Computed values

## alpha-quartz SiO₂ (P3₂21, No. 154), Hᵢ–N_O complex, charge 0, C1 symmetry, local vibrational mode: the 3rd highest of 3, an asymmetric Si-N-Si stretch, in a phonon gap
DFT (r2SCAN) results
remark: its lab check passed, but had no case like this
vibrational frequency in the harmonic approximation: 1012 cm-1
harmonic vibrational frequency with the defect's ¹⁴N replaced by ¹⁵N: 997 cm-1

## Si, Cᵢ–In_Si complex, charge -1, Cs symmetry, local vibrational mode: the highest of 3
PBEsol at r2SCAN's lattice results
harmonic vibrational frequency (64-site supercell, single k-point): 1085 cm-1